Q: What does HSE06+D3(BJ) give for HfZr2S3Se3 [Cm] (+0.8% biaxial strain in the (001) plane)?
A: The computed band-gap energy is 1.46 eV.

Q: What does HSE06+D3(BJ) give for C₁₄H₁₂O₈S₄ [#2]?
A: The computed band-gap energy is 1.61 eV.

Task: estimate the HSE03 result for HfTeSe4 [C2/m].
Answer: computed band-gap energy 0.91 eV

Task: estimate the HSE06+D3(BJ) result for ZrPt₄S₄Se₆ [#156] (remark: doubtful: the gap is so narrow that the bands may be crossed or inverted).
Answer: computed band-gap energy 0.09 eV